Simulation summary

hawleyite (cadmium sulfide), (110)-oriented surface, 10.3 Å film by DFT (PBEsol) -> EA 4.41 eV [experiment: CdS (P63mc): electron affinity 4.5 eV (approximate value)]
Ga₃P₃H₂ (R3m, rhombohedral), isolated sheet, 2 layers by optB88-vdW (remark: doubtful) -> EA 2.49 eV
Na2MnCl4 (Pbam), (010) surface, 5.9 Å film by DFT (PBEsol) -> EA 3.32 eV
ordered WSe₁.₅Te₀.₅ (P2₁/m, monoclinic), isolated sheet, 2 layers by PBE+D3(BJ) -> EA 3.42 eV
Ag₃CsS₂ (100) surface (C2/m, monoclinic), 7.3 Å film by DFT (r2SCAN) -> EA 2.95 eV
Cd₂MgO₃ (112̄0) surface (P3m1, trigonal), 5.1 Å film by RPBE -> EA 4.08 eV
argutite (germanium dioxide), (101)-oriented surface, 9.7 Å film by DFT-LDA -> EA 6.21 eV
Cd₂CaSb₂ (101̄1) surface (P3̄m1, trigonal), 7.1 Å film by HSE06@PBE -> EA 3.37 eV